beta-gallium oxide in C2/m, monoclinic, Cr interstitial (Crᵢ) by r²SCAN with HSE06 band edges (remark: a lower state may be missing; an unsure finite-size correction; such peaks were too low in GaN) -> PL peak position for radiative electron capture by the +4 charge state 2.05 eV
aqueous Ge-H bond breaking on germanium (GeH(GeH₃)₂-H cluster) with NH₃ as the etching species, 3 further explicit waters, etchant at 1 mol/L, direct path with no adduct by LC-ωPBE-D3(BJ)/SMD//B3LYP-D4 (remark: this method missed its lab check; the change with temperature is unreliable; ωB97M-V's barriers for Ge and SiGe are far above those from measured etch rates) -> log10 of the Eyring rate constant per bond (s⁻¹) at 80 °C and 1 M etchant -14.6
a 5-atom Ni cluster on monolayer WSe2, unreacted with the surface by r²SCAN+rVV10 (remark: this method missed its lab check; rests on an intact structure that is metastable against reacting with the surface; the flat form isn't level) -> energy of the heaped or upright form less the flat-lying form -0.90 eV
InGaZnO₄ quenched into the amorphous state at 3 K ps⁻¹, In atom (bonded to 5 O at 2.02 to 2.18 Å), defect-free, quenched sample 8 by HSE06 on r²SCAN geometries (remark: such values missed their lab check, which had only other elements; a learned potential made the glass) -> nuclear quadrupole interaction constant C_Q(¹¹⁵In) 370 MHz
clean Ru(0001) surface, reaction EtOH → OEt* + H* (by O-H scission; EtOH = ethanol), 1.01 nm² cell, gas at 10 Pa by transition-state theory on optB88-vdW//r²SCAN+rVV10 (remark: r2SCAN+rVV10 missed its lab check on sticking probabilities; assumes that the H is carried off; with estimated vibrations) -> log10 of the net rate per site in s⁻¹ at 150 °C, ignoring competing reactions 3.6, log10 of the net rate per site in s⁻¹ at 250 °C, ignoring competing reactions 3.0, log10 of the net rate per site in s⁻¹ at 350 °C, ignoring competing reactions 2.7, log10 of the net rate per site in s⁻¹ at 450 °C, ignoring competing reactions 2.5
Ni5Al3 in Cmmm, r2SCAN structure, axes c < a < b by HSE06 + Boltzmann transport with a constant mean free path (remark: the same calculation in r2SCAN missed its lab check) -> initial slope dρ_H/dB of the ordinary Hall resistivity for B ∥ a at 295 K (negative if electron-like) -1.79 ×10⁻¹⁰ m³/C, ordinary Hall coefficient for B ∥ b and ω_cτ ≪ 1 at 295 K (R_H < 0 for electrons) -3.50 ×10⁻¹⁰ m³/C, R_H (ordinary, B → 0, B ∥ c, T = 295 K, negative if electron-like) -1.92 ×10⁻¹⁰ m³/C, direction-averaged initial slope dρ_H/dB of the ordinary Hall resistivity at 295 K (negative if electron-like) -2.40 ×10⁻¹⁰ m³/C
clean Pt(111) surface, reaction SiMe3(NMe2) → SiMe3* + NMe2* (SiMe3(NMe2) = (dimethylamino)trimethylsilane), 1.07 nm² cell by r²SCAN+rVV10 (remark: its electronic state is in doubt) -> Si–N separation at the saddle point for the bond that breaks 2.23 Å, minimum possible magnitude of the transition state's imaginary frequency 87 cm^-1
surface step Ti(CH₃)Br₃* + H* → TiBr₃* + CH₄* on γ-TiAl(110) terminated by Al by rev-vdW-DF2 (remark: this method puts whole depositions too far uphill) -> energy change of the surface reaction, each species adsorbed on its own 0.21 eV
near-interfacial V_O in an amorphous SiO₂/InGaZnO₄ bilayer, both layers amorphous, 0.7 Å into the amorphous InGaZnO4 from interface 2, total charge +1, reaction: H in the O vacancy → the vacancy + H on a nearby anion by HISS (remark: one path at one site in one model; the products have a lower arrangement; not checked against measurements) -> barrier height for the reverse reaction 1.04 eV
AlBrCl₃ on the Al-terminated (110) surface of Al₃Ti by rev-vdW-DF2 (remark: some starts fell apart, so it may be short-lived) -> nearest surface Al distance from adsorbate Br 2.69 Å, nearest surface Al distance from adsorbate Cl 2.52 Å, aluminum–bromine bond length in the adsorbate 2.39 Å, longest Al-Cl bond length in the adsorbate 2.23 Å
amorphous Al₂O₃ surface at a coverage of 7.2 OH per nm², C atom (bonded to 3 H and B; C-B 1.62 Å; one of 2 alike) of intact adsorbed BMe3, coverage 0.90 per nm² by PBEsol ΔSCF on r²SCAN+rVV10 geometries (remark: its lab check passed, but had no case like this; one small patch, and a learned potential made the glass; the surface is metastable, as it has a lower form) -> C 1s XPS binding energy referred to the vacuum level of the surface before adsorption and calibrated to a single measured peak 288.29 eV
a-InGaZnO (In:Ga:Zn = 1:1:4), Zn atom (with a share of the trapped electrons; neighbours O at 1.98, 2.00 and 2.02 Å; nearest metal Zn at 2.52 Å; 1.86 Å from the defect) at an O vacancy (charge 0; the missing O was bonded to 4 Zn; nearest metals Zn at 1.5 Å, Zn at 1.8 Å, Zn at 1.9 Å, Zn at 3.2 Å and Zn at 3.3 Å) by r2SCAN (remark: a learned potential made the glass) -> excess s-electron population in the atomic sphere over that of the same atom in the absence of the defect 0.05
AlAu in P2₁/m, monoclinic, Al vacancy (V(Al)), cell with β = 92° by RPBE (remark: the same calculation in r2SCAN missed its lab check on diffusion in compounds) -> E_m along b 0.62 eV, activation energy for diffusion along b (formation + migration), stoichiometric crystal at 300 °C 1.29 eV, migration barrier along the b axis relative to the lowest metastable state on the path 0.47 eV
Si(100)-(2×1) with H-Si-Si-H surface dimers (one H per dimer atom), AsH3 adsorbed, 1.18 nm² cell by r²SCAN+rVV10 -> closest As···H contact, As of the molecule to H of the surface 2.92 Å
near-interfacial V_O in an amorphous Al₂O₃/InGaZnO₄ bilayer, both layers amorphous, 3.2 Å into the amorphous Al2O3 from interface 1, at a site bonded to 4 Al, Fermi level at the VBM of amorphous InGaZnO4, against O2 molecules by HISS (remark: one site in one model; the defect moves or rebonds away from this site; a lower structure may be missing; not checked against measurements) -> defect formation energy E_f for q = +2 -1.93 eV
body-centered cubic molybdenum, diffusion of Mo-site Ti via Mo vacancies, path: the lowest for long-range travel by PBEsol (remark: a rival form or path lies close; this method missed its lab check) -> migration barrier at a hydrostatic volumetric strain of -1.5% 1.389 eV, migration barrier at a hydrostatic volumetric strain of +1.5% 1.373 eV, lowest migration barrier over all orientations under -2% biaxial strain in the (110) plane 1.278 eV, lowest migration barrier over all orientations under +2% biaxial strain in the (110) plane 1.257 eV, minimum hopping barrier among orientations at ε = -1% under uniaxial stress σ ∥ [100] 1.373 eV, minimum hopping barrier among orientations at ε = +1% under uniaxial stress σ ∥ [100] 1.370 eV
bare noncrystalline HfO₂, reaction BuSH → SBu* + H* (by S-H scission; BuSH = butanethiol), 1.19 nm² cell, gas at 10 Pa by transition-state theory on r²SCAN+rVV10 (remark: this method missed its lab check on sticking probabilities; no saddle was found; one patch of a glass that a learned potential made) -> log10(forward TOF / s⁻¹) at 250 °C, without the back reaction 4.4
gaseous RuHF2, name: difluorohydridoruthenium by ωB97M-V//ωB97X-D3(BJ) (remark: not checked against measurements) -> first vertical ionization energy 10.87 eV, ionization energy (adiabatic) 10.57 eV, VEA 1.87 eV, adiabatic EA 2.02 eV, VDE of the anion 2.15 eV
aqueous [Sc(OH)4(H2O)2]⁻, octahedral, singlet by ωB97M-V/SMD//B3LYP-D4 with 12 explicit outer waters -> average total charge on the outer waters (IAO analysis) -0.36 e
heavily boron-doped 3C-SiC (F-43m, doping concentration 1.8×10²¹ cm⁻³, 3.7% C-site substitution), periodic array of neutral dopants, at the undoped r2SCAN lattice, no spin-orbit coupling by TASK on r²SCAN geometries (remark: not checked against measurements; its carriers are neither clearly free nor bound; the valence band edge is ill-defined) -> calculated mean energy of the in-gap dopant band (minority spin, VBM = 0) 0.26 eV, calculated E_min − E_V for the minority-spin impurity band in the band gap -0.17 eV, calculated upper limit of the minority-spin band of impurity gap states above the valence-band maximum (VBM) 0.57 eV, occupancy of the minority-spin in-gap impurity band 55 %, B character of the minority-spin in-gap impurity band 20 %, proportion of the impurity-induced minority-spin gap states on the boron atom's nearest neighbours 20 %
free-standing (110) film of 7 cation layers cut from zinc blende (F-43m) AlN, indexed on a 4.4 × 4.4 × 4.4 Å cell, bare by r²SCAN+rVV10 (remark: not checked against measurements; the k-mesh can miss a band edge) -> mean IE of the two faces 5.78 eV, E_vac − E_CBM averaged over both faces 2.72 eV, calculated band gap (counting any surface states) 3.06 eV
P at the Σ7 (321)[-111] symmetric tilt grain boundary in fcc Ir, one solute atom per 0.83 nm² by r2SCAN (remark: only its sign was checked against measurements) -> Rice-Wang ΔW_sep per solute, no solute migration to a better surface site after cleavage (< 0 embrittling) -0.82 eV, change in work of separation per unit area (solute left in its as-cleaved position) -0.16 J m-2
(111)-oriented germanium in which every top surface atom carries one Cl atom, etch step (*Ge)3GeCl + NH3(g) → (*Ge)3Ge(NH2) + HCl(g) (NH3 replacing Cl), 1.25 nm² cell by r²SCAN+rVV10 -> ZPE correction to the reactant adsorption energy 0.03 eV
a-InGaZnO (In:Ga:Zn = 2:1:1), In atom (bonded to 5 O; 3.94 Å from the defect) at an O vacancy (charge +2; the missing O was bonded to 1 In, 1 Ga and 2 Zn; nearest metals Zn at 1.9 Å, In at 2.4 Å, Zn at 2.8 Å, Ga at 2.8 Å and Ga at 3.6 Å) by HSE06 on r²SCAN geometries (remark: such values missed their lab check, which had only other elements; a learned potential made the glass; includes a lasting rearrangement of the glass) -> nuclear quadrupole interaction constant C_Q(¹¹⁵In) 260 MHz
SiF(a) → F(a) + Si(a) on the TaSi₂(101̄2) surface terminated by Si by rev-vdW-DF2 (remark: not checked against measurements) -> energy change of the surface reaction, each species adsorbed on its own 0.23 eV
non-crystalline In₂O₃, In atom (neighbours O at 2.03, 2.05, 2.06 and 2.12 Å; nearest metal In at 3.33 Å; 2.32 Å from the defect) at an O vacancy (charge +2; the missing O was bonded to 4 In; nearest metals In at 2.2 Å, In at 2.3 Å, In at 2.3 Å, In at 2.7 Å and In at 3.6 Å) by r²SCAN ΔSCF (remark: not checked against measurements; a learned potential made the glass; includes a lasting rearrangement of the glass; without the cell's charged background, about 0.2 eV higher per unit of positive charge) -> core-electron binding energy shift ΔCEBE of In 3d from the In mean in the defect-free film 0.08 eV
wz-AlN:Ca,V with 4.17% Ca and 2.08% V as percentages of all cation sites, stress-free, one quasi-random Al45Ca2VN48 cell by LDA (remark: the same calculation in r2SCAN+rVV10 missed its lab check) -> piezoelectric coupling coefficient k_t^2 8.6 %
isolated Na⁰–I⁰ atom pair, lowest electronic state found, relative to the separate atoms by scalar-relativistic CCSD(T) (remark: not checked against measurements) -> interaction energy at a separation of 1.2 Å 43.54 eV, interaction energy at a separation of 1.3 Å 29.81 eV, interaction energy at a separation of 1.4 Å 20.65 eV, interaction energy at a separation of 1.5 Å 14.21 eV, interaction energy at a separation of 1.6 Å 9.461 eV, interaction energy at a separation of 1.8 Å 3.205 eV
gas-phase dissociative electron attachment e⁻ + AlH2Ph → AlH2⁻ + Ph by ωB97M-V//ωB97X-D3(BJ) (remark: not checked against measurements) -> thermochemical reaction threshold ΔE(0 K) 2.95 eV
the reaction SiCl2OC(CH3)(CHC(CH3)(O))* → SiClOC(CH3)(CHC(CH3)(O))* + Cl* on Ni/Si-terminated NiSi(111) by optB88-vdW//rev-vdW-DF2 (remark: the same calculation in rev-vdW-DF2 missed its lab check; the surface itself rearranges) -> activation energy from the adsorbed reactant 0.68 eV
gas-phase dissociative electron attachment e⁻ + Ir(C5Me5)(C2H4)2 → Ir(C5Me5)(C2H4)⁻ + C2H4 by ωB97M-V//ωB97X-D3(BJ) (remark: not checked against measurements) -> thermochemical reaction threshold ΔE(0 K) 1.44 eV
isolated Sn⁰–Bi⁰ atom pair, lowest electronic state found, classical scattering by the repulsive part of the potential, by centre-of-mass energy by scalar-relativistic ωB97M-V (remark: not checked against measurements) -> cross section for momentum transfer at an energy of 100 eV 5.99 Å², cross section for momentum transfer at an energy of 300 eV 3.98 Å², cross section for momentum transfer at an energy of 1000 eV 2.33 Å², cross section for momentum transfer at an energy of 3000 eV 1.30 Å²